Calculated properties

## WTaS3Se (P3m1), neutral S on the Ta site (next to 6 S), 36-atom cell, μi = μi(pure element)
r2SCAN+D3(BJ) results
formation energy: 5.88 eV

## LiCuClBr (P3m1), (11-20) surface, 15.5 Å film
r2SCAN+D3(BJ) results
remark: doubtful: it includes the strain energy of another functional's geometry
specific surface energy: 0.20 J/m²

## InGa2AsSb2 (P3m1), Sb-site Te (next to 1 Ga and 3 In), on 1 of 8 sublattice sites
r²SCAN results
N(E) within ~0.4 eV of EF: 0.114 states/eV per atom

## Cd3Zn3Se2Te4 (P3m1), neutral native Te interstitial, 36-atom simulation cell
HSE06@PBE results
theoretical largest energy gap near the Fermi level: 1.241 eV
theoretical E_LUMO − E_HOMO: 1.241 eV

## In2GaAlN4 (I-4), Si substituting for Ga, 1 in 4
r²SCAN results
a-axis length: 4.746 Å
unit-cell parameter c: 9.196 Å
mean distance between the dopant and its 4 nearest neighbours: 1.781 Å
volumetric strain based on volume per atom: -0.785 %

## PbGeSe2 (Pmc21)
LDA results
volume: 24.3 Å^3/atom

## In3Ga3AsP5 (Cm)
r²SCAN results
remark: doubtful: it includes the strain energy of another functional's geometry
InGaAs2–InGaP2 mixing energy (R3m endmembers as reference): 10.55 meV/atom

## Ta2NbVO10 (Pm)
rSCAN results
theoretical electronic band gap: 1.41 eV

## MgZn4SSe4 (R3m)
PET-OMat-S+D3(BJ) (machine-learned potential) results
compression modulus: 61 GPa

## La2Au2SnAs (P-6m2), (11-20) surface, 7.0 Å film
PBEsol results
N(E) within ~0.2 eV of EF: 0.441 states/eV per atom

## Sc4InN5 (C2/m)
MACE-MPA-0+D3(BJ) (machine-learned potential) results
formation energy: -1.67 eV per atom

## YSc3In2N6 (Pmm2), neutral Sc on the In site (site 2 of 2), 24-atom cell, μi = μi(pure element)
SevenNet-l3i5+D3(BJ) (machine-learned potential) results
formation energy: -4.61 eV